First-principles data

LiAlMo2O8 (space group P-1)
functional: r2SCAN+rVV10
m*_DOS,e: 14.69 mₑ
density of states effective mass of holes mdh: 9.32 mₑ
smallest vertical gap to the next band up among states near the conduction band edge: 0.04 eV
electron effective mass in the lightest direction: 11.90 mₑ
m*e along the heaviest axis: 38.85 mₑ
energy of the lowest opposite-spin conduction state above the conduction band minimum: 0.00 eV

Ti5Cu(131) surface (space group Cmmm)
functional: DFT (r2SCAN)
remark: on (131), next to Ti
r2SCAN CH4(g) dissociative chemisorption barrier: 0.193 eV
r2SCAN TS energy for CH4 dissociation relative to the gas-phase molecule and clean surface: 0.19 eV
E_ads(dissociated CH4, adjacent fragments, r2SCAN): -1.50 eV

Ti2GeSi3 (space group Pmmn), S_i center
functional: DFT (r2SCAN)
V(host + one S atom) − V(host): 28.8 Å^3
net cell magnetic moment change ΔM for one added S atom: 0.00 Bohr magnetons

SrGe7P10 (space group P1)
functional: DFT (r2SCAN)
V/N: 21.9 Å³/atom